Calculated properties

Ba2IrO3 in Immm by SevenNet-0 (machine-learned potential) => incompressibility 71 GPa
tetragonal ordered Si0.875Sn0.125 in I-42m by PET-OMAD-S (machine-learned potential) => incompressibility 79 GPa
TaVPt6 in Cmmm by HSE06 => incompressibility 268 GPa
InAlAsBi in P-4m2 by PET-MAD-S 1.6 (machine-learned potential) => incompressibility 49 GPa
tetragonal Ag2 Mg1 S4 Sn1 in P-42m by PET-OMat-S (machine-learned potential) => incompressibility 51 GPa
rhombohedral ordered LiCdP0.5Sb0.5 in R3m by SevenNet-l3i5 (machine-learned potential) => incompressibility 41 GPa
monoclinic Sn1 Te4 Zr1 in P2/m by rVV10 => incompressibility 30 GPa
hexagonal Mo1 Pt6 Ta1 in P-6m2 by PBEsol => incompressibility 295 GPa